Calculated properties

| Compound | Space group | Functional | Average volume per atom [Å³ per atom] |
|---|---|---|---|
| KPtCu | Cmcm | r2SCAN | 24.5 |